{"formula": "As8Ga7In", "sg": "F-43m", "case": "self-trapped hole (STH)", "xc": "r2SCAN", "remark": "no self-trapped carrier was found", "EST [eV]": 0.00}
{"formula": "pyrochlore Y2Ge2O7", "sg": "Fd-3m", "case": "self-trapped hole", "xc": "r2SCAN", "EST [eV]": 0.53, "energy level above the valence band maximum [eV]": 1.54, "lattice deformation energy [eV]": 1.01, "activation energy for hopping [eV]": 0.08}
{"formula": "MgO6Ta2", "sg": "Pbcn", "case": "electron trapped by its own lattice distortion", "xc": "r2SCAN", "EST [eV]": 0.62, "energy level below the conduction band minimum [eV]": 1.66, "lattice deformation energy [eV]": 1.04, "activation energy for hopping [eV]": 0.17}
{"formula": "chalcopyrite-type P2SiZn", "case": "self-trapped hole (STH)", "xc": "r2SCAN", "remark": "no self-trapped carrier was found", "EST [eV]": 0.00}
{"formula": "BiCu3S3", "sg": "P212121", "case": "self-trapped hole", "xc": "r2SCAN", "remark": "no self-trapped carrier was found", "EST [eV]": 0.00}
{"formula": "Ag2Ga2SeTe3", "sg": "C2", "case": "electron trapped by its own lattice distortion", "xc": "r2SCAN+rVV10", "remark": "no self-trapped carrier was found", "EST [eV]": 0.00}
{"formula": "pseudocubic Si3P4", "sg": "P-43m", "case": "self-trapped electron", "xc": "r2SCAN", "remark": "no self-trapped carrier was found", "EST [eV]": 0.00}
{"formula": "AlBBaF2O3", "sg": "P-62c", "case": "electron trapped by its own lattice distortion", "xc": "r2SCAN", "EST [eV]": 1.10, "energy level below the conduction band minimum [eV]": 3.74, "lattice deformation energy [eV]": 2.64, "activation energy for hopping [eV]": 1.07}
{"formula": "BiGaIn2S6", "sg": "P21/m", "case": "electron trapped by its own lattice distortion", "xc": "r2SCAN+rVV10", "remark": "no self-trapped carrier was found", "EST [eV]": 0.00}
{"formula": "Ga3O14SbSi2Sr3", "sg": "P321", "case": "electron trapped by its own lattice distortion", "xc": "r2SCAN", "EST [eV]": 0.32, "energy level below the conduction band minimum [eV]": 1.92, "lattice deformation energy [eV]": 1.60, "activation energy for hopping [eV]": 0.32}
{"formula": "Cu2In2STe3", "sg": "C2", "case": "self-trapped hole (STH)", "xc": "r2SCAN+rVV10", "remark": "no self-trapped carrier was found", "EST [eV]": 0.00}
{"formula": "cotunnite-type CaH2", "sg": "Pnma", "case": "self-trapped electron", "xc": "r2SCAN", "remark": "no self-trapped carrier was found", "EST [eV]": 0.00}
{"formula": "Ag2BeS4Si", "sg": "I-4", "case": "self-trapped hole (STH)", "xc": "r2SCAN", "remark": "no self-trapped carrier was found", "EST [eV]": 0.00}
{"formula": "B", "sg": "Pnnm", "case": "self-trapped hole", "xc": "r2SCAN", "remark": "no self-trapped carrier was found", "EST [eV]": 0.00}
{"formula": "Li4O5U", "sg": "I4/m", "case": "electron trapped by its own lattice distortion", "xc": "r2SCAN", "EST [eV]": 0.80, "energy level below the conduction band minimum [eV]": 1.62, "lattice deformation energy [eV]": 0.82, "activation energy for hopping [eV]": 0.28}
{"formula": "Ca3Ge2Sr", "sg": "Pmc21", "case": "electron trapped by its own lattice distortion", "xc": "r2SCAN", "remark": "no self-trapped carrier was found", "EST [eV]": 0.00}
{"formula": "Cs2O2", "sg": "Immm", "case": "self-trapped hole (STH)", "xc": "r2SCAN+rVV10", "EST [eV]": 0.45, "energy level above the valence band maximum [eV]": 1.33, "lattice deformation energy [eV]": 0.88, "activation energy for hopping [eV]": 0.25}
{"formula": "YF3", "sg": "P-3c1", "case": "self-trapped electron", "xc": "r2SCAN", "EST [eV]": 1.18, "energy level below the conduction band minimum [eV]": 2.73, "lattice deformation energy [eV]": 1.55, "activation energy for hopping [eV]": 0.43}
{"formula": "F2NP", "sg": "Cmc21", "case": "self-trapped hole (STH)", "xc": "r2SCAN+rVV10", "EST [eV]": 0.67, "energy level above the valence band maximum [eV]": 1.77, "lattice deformation energy [eV]": 1.10}
{"formula": "Sr3As4", "sg": "Fdd2", "case": "self-trapped electron", "xc": "r2SCAN+rVV10", "remark": "no self-trapped carrier was found", "EST [eV]": 0.00}
{"formula": "Ge2K2O7Zr", "sg": "C2/c", "case": "electron trapped by its own lattice distortion", "xc": "r2SCAN", "EST [eV]": 0.70, "energy level below the conduction band minimum [eV]": 2.96, "lattice deformation energy [eV]": 2.26, "activation energy for hopping [eV]": 0.70}
{"formula": "wurtz-stannite Cu2HgS4Si", "case": "electron trapped by its own lattice distortion", "xc": "r2SCAN", "remark": "no self-trapped carrier was found", "EST [eV]": 0.00}
{"formula": "CaCu2S2", "sg": "P-3m1", "case": "self-trapped hole", "xc": "r2SCAN", "remark": "no self-trapped carrier was found", "EST [eV]": 0.00}
{"formula": "Cd2GeP4Sn", "sg": "I-4", "case": "self-trapped hole (STH)", "xc": "r2SCAN", "remark": "no self-trapped carrier was found", "EST [eV]": 0.00}